Task: estimate the ωB97M-V//ωB97X-D3(BJ) result for the gas-phase dissociation Co(CO)(NO)(NCMe)⁻ → Co(CO)(NO)⁻ + MeCN (NCMe: acetonitrile) (remark: not checked against measurements; spin-contaminated; the ion is at best metastable).
Answer: 0 K dissociation energy -0.19 eV

Q: What does ωB97M(2)//PBE0-D3(BJ) give for gaseous WBr3?
A: The broken-symmetry (BS) doublet energy referenced to the quartet is 54.6 kJ/mol.

Q: What does HSE06 give for Sn-doped polar orthorhombic Hf₀.₅Zr₀.₅O₂ (Pca2₁) with Sn on 6.25% of cation sites (stress-free, one quasi-random Hf15Zr15Sn2O64 cell)?
A: The average clamped static dielectric constant is 22.9, the ε_aa(0) at fixed strain, a being the long axis is 19.2, the static dielectric constant along b at fixed strain is 24.5 and the ε_cc(0) at fixed strain, c being the polar axis is 24.9.

Q: What does r²SCAN + T-matrix and Boltzmann transport give for Zn on Al's site in zinc-blende AlP [F-43m] (charge -1, no free-carrier scattering, 1e20 defects/cm³) (remark: this method missed its lab check on dopants that give free carriers; the defect's scattering is probably a little low)?
A: The phonon thermal conductivity degradation (T = 300 K) is 47 % and the excess thermal resistivity at room temperature is 8.4 m K/kW.

Q: What does r²SCAN+rVV10 on r²SCAN geometries give for an extra Co atom in hydrogenated amorphous silicon carbonitride (SiCN:H) with 39% H (charge +3, Fermi level at mid-gap, mean over cells' lowest sites) (remark: not checked against measurements; the glass is a bond-switching model; charge or spin leaves the guest in some cells; the glass settled further in some cells)?
A: The solution energy relative to bulk Co is 7.28 eV and the solution energy with a gas-phase Co atom as reference is 2.38 eV.

Task: estimate the HSE06-D3(BJ)//r²SCAN+rVV10 with a ωB97M-V cluster correction result for the etch step (*Si)2(*SiCl)Si• + NF3(g) → (*Si)2(*SiCl)SiF + NF2(g) (the dangling bond taking F from NF3) on (100) silicon with a 2×1 dimer reconstruction and every dimer atom singly Cl-terminated (1.18 nm² cell) (remark: not checked against measurements).
Answer: adsorption energy of the pre-reaction complex (negative if exothermic) -0.13 eV, E_rxn (non-interacting products minus non-interacting reactants) -3.25 eV, reaction energy from separated reactants to adsorbed products -3.36 eV and desorption energy of the gas-phase product 0.11 eV

Q: What does HSE06 on r²SCAN geometries give for an O atom (bonded to 3 In and 1 Zn; 3.32 Å from the defect) at an O vacancy (charge 0; the missing O was bonded to 1 In and 3 Zn; nearest metals In at 1.5 Å, Zn at 1.7 Å, Zn at 2.4 Å, Zn at 2.4 Å and In at 3.4 Å) in amorphous oxide of In and Zn in the atomic ratio 1:1 (remark: such values missed their lab check; a learned potential made the glass)?
A: The electric quadrupole coupling constant C_Q of the O-17 nucleus is -2.07 MHz.

Task: estimate the HSE06 (relaxed in HSE06) result for nitrogen substituting for oxygen in amorphous gallium zinc oxide with Ga:Zn = 1:5 (at an O site originally bonded to Zn at 1.89 Å, Zn at 1.94 Å, Zn at 1.96 Å, Zn at 2.19 Å) (remark: a learned potential made the glass; not checked against measurements, and a related check on crystals missed; one site in one model).
Answer: (+/0) thermodynamic transition level below the conduction band edge 0.88 eV, (0/-) thermodynamic transition level below the conduction band edge 0.88 eV, (+/-) thermodynamic transition level above the valence band edge 1.70 eV, (+/0) thermodynamic transition level above the valence band edge 1.71 eV and (0/-) thermodynamic transition level above the valence band edge 1.70 eV